Within ωB97X-D3(BJ), the product complex of the gas-phase ligand exchange Mo(CH2CHCH2)Cp(CO)2 + SiCl4 → MoCpCl(CO)2 + SiCl3CH2CHCH2 (singlet) is found to have a Si-C distance (bond that the reaction forms) of 1.85 Å and a Si-C Mayer bond order (bond that the reaction forms) of 1.12. Within B3LYP-D4/C-PCM, the second transition state in the aqueous oxidation of the Si-C bond of Si(OH)F2-CH2SiH3 (a cluster model of SiC or SiCO) by H2SO5 (3 further explicit waters, etchant at 1 mol/L, its parts already together, multistep oxidation; at this point: C-O forms, Si-C breaks, O-O breaks and H transfer) is found to have a Si-C distance (bond to the leaving group) of 1.954 Å and a magnitude of the imaginary frequency of 513 cm-1. an intermediate of the gas-phase reaction Ru(cyclo[CHCHCHCHN])(EtCp) + Si(CH3)(OSiH3)3 → Ru(cyclo[CHCHCHCHN])(CH3) + Si(OSiH3)3(cyclo[C(CH2CH3)CHCHCHCH]) (singlet, whose only reacting bonds are the old Ru-C and the new Ru-C; second reactant: a molecular model of a methyl; surface modeled: a low-k organosilicate) was studied in ωB97X-D3(BJ), where its Si-C distance (bond that the reaction forms) equals 3.44 Å and its Si-C Mayer bond order (bond that the reaction forms) equals 0.00. Within ωB97X-D3(BJ), SiCl$_2$(CH$_3$)$_2$ + HCl → SiCl$_3$CH$_3$ + CH$_4$ (gas-phase protonolysis) is found to have a Si-C distance (reacting bond in the first reactant) of 1.85 Å, a Si-C Mayer bond order (reacting bond in the first reactant) of 1.16, a Hirshfeld charge on the Si in the first reactant of 0.38 e, a H-Cl distance (reacting bond in the second reactant) of 1.28 Å and a H-Cl Mayer bond order (reacting bond in the second reactant) of 0.99. Within B3LYP-D4/C-PCM, the first transition state in the aqueous oxidation of the Si-C bond of Si(OH)F2-CH3 (a cluster model of a low-k organosilicate) by H2O2 with F⁻ (3 further explicit waters, etchant at 1 mol/L, its parts already together, multistep oxidation; at this point: Si-O forms and H transfer) is found to have a Si-C distance (bond to the leaving group) of 1.856 Å, a magnitude of the imaginary frequency of 62 cm-1, a Si-O distance (forming bond) of 2.081 Å and an angle between the forming bond and the bond to the leaving group of 84 degrees. Within B3LYP-D4/C-PCM, the first transition state in the aqueous cleavage of the Si-C bond of Si(OH)3-CH3 (a cluster model of a low-k organosilicate) by acid hydrolysis with H3O⁺ (6 further explicit waters, etchant at 1 mol/L, dissociative path; at this point: Si-C breaks and H transfer) is found to have a Si-C distance (bond to the leaving group) of 2.006 Å and a magnitude of the imaginary frequency of 607 cm-1. Within ωB97X-D3(BJ), the activated complex through which Ga(C$_2$H$_5$)$_3$ and SiCl(CH$_3$)$_3$ exchange ligands in the gas phase to form Ga(C$_2$H$_5$)$_2$Cl and Si(CH$_2$CH$_3$)(CH$_3$)$_3$ (singlet path) is found to have a Si-C distance (forming bond) of 2.46 Å and a Si-C Mayer bond order (forming bond) of 0.37. the first transition state in the aqueous cleavage of the Si-C bond of Si(OH)2-CH2 in the ring Si(OH)2CH2(SiH2CH2)2 (a cluster model of SiC or SiCO) by HF (3 further explicit waters, etchant at 1 mol/L, associative path; at this point: Si-F forms and 2 H transfers) was studied in B3LYP-D4/C-PCM, where its Si-C distance (bond to the leaving group) equals 1.872 Å, its magnitude of the imaginary frequency equals 113 cm-1, its Si-F distance (forming bond) equals 2.224 Å and its angle between the forming bond and the bond to the leaving group equals 81 degrees. the second transition state in the aqueous cleavage of the Si-C bond of SiF3-CH2NH2 (a cluster model of a low-k film, as made or after a plasma) by acid hydrolysis with H3O⁺ (3 further explicit waters, etchant at 1 mol/L, associative path; at this point: Si-C breaks and H transfer) was studied in B3LYP-D4/C-PCM, where its Si-C distance (bond to the leaving group) equals 2.315 Å and its magnitude of the imaginary frequency equals 1476 cm-1. Within B3LYP-D4/C-PCM, the second transition state in the aqueous oxidation of the Si-C bond of Si(OH)F2-CH3 (a cluster model of a low-k organosilicate) by HO2⁻ (3 further explicit waters, etchant at 1 mol/L, multistep oxidation; at this point: C-O forms, Si-C breaks and O-O breaks) is found to have a Si-C distance (bond to the leaving group) of 2.084 Å and a magnitude of the imaginary frequency of 546 cm-1. Within B3LYP-D4/C-PCM, the first transition state in the aqueous cleavage of the Si-C bond of SiF3-CH3 (a cluster model of a low-k organosilicate) by water (1 further explicit water, in pure water, associative path; at this point: Si-O forms) (remark: a structure keeps a stray imaginary mode) is found to have a Si-C distance (bond to the leaving group) of 1.838 Å, a magnitude of the imaginary frequency of 119 cm-1, a Si-O distance (forming bond) of 2.268 Å and an angle between the forming bond and the bond to the leaving group of 83 degrees. Within ωB97X-D3(BJ), the transition state of the gas-phase protolysis SiH(CH3)(NH2)2 + NH3 → SiH(NH2)3 + CH4 (singlet path) is found to have a Si-C distance (breaking bond) of 2.36 Å, a Si-C Mayer bond order (breaking bond) of 0.51, a H-N distance (breaking bond) of 1.20 Å, a H-N Mayer bond order (breaking bond) of 0.54, a Si-N distance (forming bond) of 1.87 Å and a Si-N Mayer bond order (forming bond) of 0.71.